Within HSEsol, Ti3Ru2(101) (P4/mmm) (9.0 Å thick) is found to have a density of states within about 0.2 eV of the Fermi energy of 0.409 states/eV per atom.
Within PBEsol, MgLaPd2(10-10) (R-3m) (7.8 Å thick) is found to have a density of states within about 0.2 eV of the Fermi energy of 0.508 states/eV per atom.
Within LDA, MgY8S4(101) (I4/m) (7.3 Å thick) is found to have a density of states within about 0.2 eV of the Fermi energy of 0.905 states/eV per atom.
Within MS0, Zr4SnC2Sb (P-6m2) is found to have a density of states within about 0.2 eV of the Fermi energy of 0.481 states/eV per atom.
InNiSb(110) (F-43m) (10.9 Å thick) was studied in PBEsol, where its density of states within about 0.2 eV of the Fermi energy equals 0.416 states/eV per atom.
IrCo4Al5(010) (Cmmm) (10.1 Å thick) was studied in HSE06, where its density of states within about 0.2 eV of the Fermi energy equals 0.283 states/eV per atom.
Ti5Te (Cmmm) was studied in HSE03, where its density of states within about 0.2 eV of the Fermi energy equals 0.855 states/eV per atom.
D022 WNi3(100) (7.1 Å thick) was studied in PBEsol, where its density of states within about 0.2 eV of the Fermi energy equals 0.718 states/eV per atom.
VPd7 (I4/mmm) was studied in HSE06, where its density of states within about 0.2 eV of the Fermi energy equals 0.466 states/eV per atom.
La6GeTe5(010) (C2/m) (6.7 Å thick) was studied in HSE06, where its density of states within about 0.2 eV of the Fermi energy equals 0.383 states/eV per atom.
Within PBEsol, CaScCu2Ga2 (P-3m1) is found to have a density of states within about 0.2 eV of the Fermi energy of 0.462 states/eV per atom, a G_Hill of 47.30 GPa, an isotropic Young's modulus in the Voigt–Reuss–Hill (VRH) scheme of 116.5 GPa, a single-crystal elastic constant C11 of 182.9 GPa, a single-crystal elastic constant C12 of 55.86 GPa and a single-crystal elastic constant C13 of 25.38 GPa.
Within PBEsol, Y4N3(100) (I4/mmm) (4.9 Å thick) is found to have a density of states within about 0.2 eV of the Fermi energy of 0.727 states/eV per atom.
A sheet of TaSn3S6Se2 (Pm) (1 layer) was studied in HSE06+D3(BJ), where its density of states within about 0.2 eV of the Fermi energy equals 0.120 states/eV per atom.
Fe3Ir8(100) (C2/m) (12.2 Å thick) was studied in HISS, where its density of states within about 0.2 eV of the Fermi energy equals 0.419 states/eV per atom, its spin polarization around the Fermi energy equals 7.85 % and its max. atomic spin moment ms equals 3.665 Bohr magnetons.
A (110) film of Zr4FeAg (about 9 Å thick, with Ta for the outermost Zr) was studied in BEEF-vdW, where its density of states within about 0.2 eV of the Fermi energy equals 1.182 states/eV per atom.
Within LDA, Y5SbBi4 (Immm) is found to have a density of states within about 0.2 eV of the Fermi energy of 0.151 states/eV per atom.